Computed values

| Crystal | Space group | Functional | Shear modulus [GPa] | Young's modulus [GPa] |
|---|---|---|---|---|
| TaVO5 | P4/n | r2SCAN+U+rVV10 | 59 | 134 |
| V4P3S | Pmm2 | r²SCAN | 110 | 251 |
| Ge6As2P6Se3 | P31m | r2SCAN+D4 | 18 | 45 |
| Ti2MoC2N | R-3m | r²SCAN | 214 | 522 |